Calculated properties

* OH-terminated α-cristobalite SiO2(101) with 4.9 single Si-OH groups per nm², band of the torsion of OH bonded to Si (one mode per cell) at the reacting site before the step O-HfBr3* + NH3 → O-HfBr2(NH2)* + HBr (earlier: HfBr4 binds at O-H and loses Br as HBr), simulation cell of 1.6 nm²: HSE06-D3(BJ) (remark: such values missed their lab check in r2SCAN+rVV10) harmonic wavenumber 488 cm-1
* w-AlN, complex of Ca substituting for Al and Li substituting for Al, charge 0, spin 1/2, about C1 symmetry, nucleus: N with 1 N at 1.39 Å, 2 Al at 1.99 to 2.01 Å, 1 Li at 2.04 Å and 1 Ca at 2.48 Å, with the most spin: PBEsol on HSE06 geometries isotropic ¹⁴N hyperfine coupling a 9.93 MHz, axial ¹⁴N hyperfine coupling b (A∥ = a + 2b) 19.2 MHz, net spin on the atom (in its Voronoi cell) 0.372 electrons